First-principles data

amorphous InGaZnO4 (cooled at 270 K/ps), In atom (bonded to 4 O; to 5 O without the defect; 2.36 Å from the defect) at an O vacancy holding one H (charge -1; as H on metal; the missing O was bonded to 2 In and 2 Ga; nearest metals Ga at 2.1 Å, In at 2.4 Å, Ga at 2.4 Å, In at 2.8 Å and In at 3.2 Å)
functional: HSE06 on r2SCAN geometries
remark: such values missed their lab check, which had only other elements; a learned potential made the glass; it may ionize in a larger cell; metals trap two of the electrons, and in HSE06 such forms are almost never as stable as charge +1; includes a lasting rearrangement of the glass
¹¹⁵In NQCC (C_Q): 353 MHz